DFT results

ScAsO4 [Cmcm]; PBEsol; average high-frequency dielectric constant: 3.799; directionally averaged long-wavelength refractive index: 1.949
ScIrGa intermetallic [Pnma], (001) surface plane, film thickness 11.2 Å; HSE06 (remark: doubtful: it includes the strain energy of another functional's geometry); surface energy per unit area: 1.95 J/m²
In2TeS [Ima2]; PBEsol; highest Γ-point phonon frequency of the simulation cell: 297.2 cm^-1
La2PdCuO6 (lanthanum palladium copper oxide), thin (11-20)-oriented layer, thickness ≈ 8 Å; PBEsol; DOS within ~0.2 eV of E_F: 0.323 states/eV per atom; degree of spin polarisation around E_F: 4.64 %; maximum local spin moment: 0.087 μB